Computed values

compound, symmetry, system, method, remark, result
clean MgO(100), -, "reaction TiCl4 → TiCl3* + Cl* (dissociative adsorption), 1.41 nm² slab cell", ωB97M-V//r2SCAN+rVV10, not checked against measurements, "adsorption energy of the reactant before it reacts (negative values mean binding) -2.41 eV; reaction energy ΔE, separated reactants → product, at the most favorable site found -0.54 eV"
Co(Me-amd)2 adsorbed on Co/Si-terminated CoSi(100) precovered with 2.6 Me-amd per nm², -, "1.56 nm² cell, Me-amd: N,N'-dimethylacetamidinate", RPBE//rev-vdW-DF2, "the same calculation in rev-vdW-DF2 missed its lab check on clean surfaces; the surface itself rearranges; the layer rearranges into a higher form than its reference, and a lower one may exist", E_ads (negative if bound) 3.99 eV; weakening of adsorption relative to the clean surface (positive if weaker) 6.42 eV
inward diffusion of S at the Si/Ti-terminated TiSi(210) surface, -, "axes b < c < a, 1.0 S atoms/nm², from its most stable site on the surface to that up to 2.15 Å deep", r2SCAN+rVV10 + harmonic transition-state theory on rescaled rev-vdW-DF2 geometries and vibrations, not checked against measurements; the saddle leads to a state with a displaced host atom, log10 of the rate coefficient in 1/s at 200 °C -32.4; log10 of the rate coefficient in 1/s at 300 °C -24.6; log10 of the rate coefficient in 1/s at 400 °C -19.1
"thermal ALD of Rh on Rh(111) from Rh(CH2CHCH2)(CO)2, then chd", -, "doses: 10 Pa for 2 s then 100 Pa for 10 s, with 5 s purges, chd: 1,3-cyclohexadiene", a mean-field microkinetic model on rev-vdW-DF2 (worse than guessing on published processes), "this model missed its lab check; the model has no sink for the precursor's carbon, so any that stays limits growth; no growth of Rh, with solid C favoured; that may be false, as this functional puts deposition too far uphill; a gap in growth may be false, as a full layer can jam in the model; the cycles swing, perhaps falsely, and their mean is taken", net Rh atom uptake per ALD cycle at 200 °C 0.028 atoms/nm²
reaction Ni(CH2CHCH2)(Cp)* → Ni(CH2CHCH)(Cp)* + H* on Ni/Si-terminated NiSi(010) (axes b < a < c), -, -, harmonic transition-state theory on optB88-vdW//rev-vdW-DF2, "the same calculation in rev-vdW-DF2 missed its lab check on barriers; an adsorbate's ring lies on the surface, and has nearly left its metal", "lg(k_rev/s⁻¹) at 300 °C, site-normalised, unit coverages 1.8"
AlAs, F-43m, "S substituting for As at the As core of a 90° Shockley partial, Burgers vector 1/6⟨112⟩, line along ⟨110⟩, glide plane (111), core structure: glide set, with the double-period reconstruction, one defect per 16.1 Å of line", r2SCAN, "this method missed its lab check in Si; includes the potential of a charged line, which depends on the cell", "defect–dislocation binding energy at E_F = E_V + 0.78 eV, positive for attraction 0.84 eV; defect–dislocation binding energy at E_F = E_V + 1.18 eV, positive for attraction 2.19 eV"
gas-phase reaction V(SiMe3)Cl3 → VCl3 + SiMe3, -, -, a collision-limit estimate on CCSD(T)//PBE0-D3(BJ), not checked against measurements; the program warned about an electronic state, "log10(k∞,max/s⁻¹) at 200 °C -0.7; log10(k∞,max/s⁻¹) at 300 °C 2.8; log10(k∞,max/s⁻¹) at 400 °C 5.3"
gaseous MoCl3Br2, -, name: dibromotrichloromolybdenum, G0W0@ωB97X-D3(BJ)//ωB97X-D3(BJ), not checked against measurements, "binding energy of occupied level 1, counted from the highest, with levels of like energy grouped 9.4 eV; binding energy of occupied level 2, counted from the highest, with levels of like energy grouped 10.2 eV; binding energy of occupied level 3, counted from the highest, with levels of like energy grouped 10.5 eV; binding energy of occupied level 4, counted from the highest, with levels of like energy grouped 10.7 eV; binding energy of occupied level 5, counted from the highest, with levels of like energy grouped 11.0 eV; binding energy of occupied level 6, counted from the highest, with levels of like energy grouped 11.1 eV"
amorphous GaZnO_x (Ga/Zn = 2/1), -, "O atom (bonded to 2 Ga and 1 Zn; 3.17 Å from the defect) at interstitial H (charge -1; as H on metal; nearest metals Ga at 1.6 Å, Zn at 1.9 Å, Ga at 3.0 Å, Ga at 3.3 Å and Ga at 3.6 Å)", r2SCAN, such values missed their lab check; a learned potential made the glass; usually not the lowest form at this charge; includes a lasting rearrangement of the glass, C_Q(¹⁷O) 4.65 MHz; electric field gradient asymmetry parameter 0.51
interstitial H in amorphous InGaZnO4 of low density (4.75 g/cm³), -, "168-atom sample no. 3, Fermi level at the conduction band minimum, against ½H2", r2SCAN, "a learned potential made the glass; the activation energy is too high, to judge by measurements", "E_form,min + E_mig (long-range), charge +1 0.36 eV"
"In-Ga-Zn oxide (amorphous, 1:3:2 metal atomic ratio)", -, "Zn atom (bonded to 5 O at 1.96 to 2.24 Å), quenched structure 6, no defects", r2SCAN with semicore states, such values missed their lab check; a learned potential made the glass, zinc-67 quadrupolar coupling C_Q -19.3 MHz
gas-phase reaction MoH2Cp2 + Si(NH2)4 → MoH(NHSi(NH2)3)Cp2 + H2, -, second reactant: a molecular model of an amino group; surface modeled: silicon nitride, transition-state theory with Eckart tunneling on PW6B95-D3(BJ)//ωB97X-D3(BJ), not checked against measurements, log₁₀ of the second-order rate constant (cm³ molecule⁻¹ s⁻¹) in the infinite-pressure limit at 100 °C -53.9; log₁₀ of the second-order rate constant (cm³ molecule⁻¹ s⁻¹) in the infinite-pressure limit at 200 °C -45.7; log₁₀ of the second-order rate constant (cm³ molecule⁻¹ s⁻¹) in the infinite-pressure limit at 300 °C -40.3; log₁₀ of the second-order rate constant (cm³ molecule⁻¹ s⁻¹) in the infinite-pressure limit at 400 °C -36.5
monoclinic ZrO2, P21/c, "Nb_Zr defect, spin magnetic moments of 0 and 1 μB in charge states +1 and 0, respectively", HSE06, "such barriers missed their lab check, and real ones can be far lower", "classical activation energy for electron capture at charge +1, from the CC diagram 0.09 eV; nonradiative electron capture barrier in the Marcus approximation, charge state +1 before capture 0.09 eV"
"In-Ga-Zn oxide (amorphous, 3:2:1 metal atomic ratio)", -, "O atom (bonded to 2 In and 1 Ga; to 1 In and 2 Ga without the defect; 1.61 Å from the defect) at an O vacancy with one H 6.8 Å away (charge +1; as H on metal; the missing O was bonded to 2 In, 1 Ga and 1 Zn; the metals nearest to the vacant site are Zn at 1.9 Å, In at 1.9 Å, Ga at 2.3 Å, In at 2.5 Å and In at 3.4 Å)", HSE06 on r2SCAN geometries, such values missed their lab check; a learned potential made the glass; includes a lasting rearrangement of the glass, C_Q(¹⁷O) 3.99 MHz
pristine (001) facet of monoclinic-phase HfO2, -, "ordered monolayer of the thiol C11H22S (R-SH → RS* + H*, R = undec-10-enyl, H* on a surface anion), grafting density 2.53 molecules/nm², 2 per simulation cell", rev-vdW-DF2, this kind of calculation missed its lab check; such tilts were far too large; includes a rearrangement of the surface, average inclination of the tails to the substrate normal 64.5 °
amorphous Ga-Zn oxide (Ga:Zn = 1:1), -, "Ga atom (bonded to 4 O at 1.79 to 1.87 Å), defect-free, quenched sample 8", r2SCAN with semicore states, such values missed their lab check; a learned potential made the glass, NQCC C_Q for Ga-71 15.6 MHz